First-principles data

gallium antimonide (GaSb), slab model of the (110) surface, about 11 Å thick, with As for the outermost Sb by PBE+D3(BJ) => conduction band minimum below the vacuum level 4.27 eV
ordered Sb2Se1.5Te1.5 (space group C2/m), ultrathin sheet, 1 layer by r²SCAN+D4 => conduction band minimum below the vacuum level 4.46 eV
high-temperature clinoenstatite (magnesium metasilicate) (space group C2/c), (001)-oriented surface, 9.8 Å film by HSE06@PBE => conduction band minimum below the vacuum level 2.54 eV
Li4AlTaO6 (space group Amm2), (010) surface, 5.2 Å film by vdW-DF-C09 => conduction band minimum below the vacuum level 2.10 eV